Calculated properties

We ran HSE06 on the (110) surface of CoPt2Pd2 in I4/mmm (5.7 Å film) and found that its electron work function is 5.02 eV.
When the (110) surface of AuAgIn in I4mm (15.2 Å film) is calculated with r2SCAN (remark: doubtful), the electron work function is 4.47 eV.
We ran HISS on Ag5F6 (010) in C2/m (14.6 Å film) and found that its electron work function is 6.76 eV.
When LaRuAsO (100) in P4/nmm (8.2 Å film) is calculated with r2SCAN, the electron work function is 3.62 eV.
When a two-dimensional (2D) nanosheet of MoReS4 in Pmmn (2 layers) is calculated with LDA, the electron work function is 4.66 eV.
When the (10-10) surface of Sc2TiB6 in P6/mmm (18.5 Å film) is calculated with BLYP, the electron work function is 3.45 eV.
We ran PBEsol on TaPd3 (0001) in P63/mmc (11.5 Å film) and found that its electron work function is 4.90 eV.
When a two-dimensional (2D) nanosheet of PdV2S2Se4 in C2/m (2 layers) is calculated with r2SCAN+SOC, the electron work function is 5.45 eV.
When L12-ordered Au3Cu (311) (4.8 Å film) is calculated with HSE06, the electron work function is 4.96 eV.
We ran r2SCAN+D3(BJ)-ATM on the (010) surface of YbPtGe in Pnma (8.7 Å film) and found that its electron work function is 3.93 eV.
We ran r2SCAN on La4AgZn2Al (10-10) in R-3m (4.6 Å film) and found that its electron work function is 2.77 eV.
We ran BEEF-vdW on antifluorite Ca2Sn (311) (11.3 Å film) and found that its electron work function is 3.40 eV.
We ran PBEsol on the (110) surface of TaNb4CN4 in I4mm (4.4 Å film) and found that its electron work function is 3.37 eV.
We ran PBEsol on the (010) surface of Sr2AuCu in P21/m (6.7 Å film) and found that its electron work function is 2.88 eV.
We ran r2SCAN+SOC on Pd3AgZn (001) in C2/m (7.0 Å film) and found that its electron work function is 4.44 eV.
When Ag2Nb3Se6Te (010) in Amm2 (10.2 Å film) is calculated with HSE06 (remark: doubtful), the electron work function is 4.22 eV.